Calculated properties

rVV10 predicts that tetragonal CHN (I4mm) (remark: doubtful: two programs disagree under rVV10) has an atomic volume of 13 Å3/atom.
DFT-HSE06 predicts that Ca2CdAsBi (Cmc21) has a calculated electronic band gap of 0.8 eV.
PBEsol+SOC predicts that Co6BSiGe (P-6) (spins ferromagnetic) has a density of electronic states g(E) within roughly 0.2 eV on either side of the Fermi level of 1.074 states/eV per atom, a highest spin magnetic moment among all atomic sites of 0.946 μ_B and a maximum magnitude of the site-projected orbital moment of 0.035 μ_B.
PET-OMat-S (machine-learned potential) gives TaMoCo5Pt (P1) a polycrystalline transverse sound velocity of 3.047 km/s and a θD from elastic constants of 436.1 K.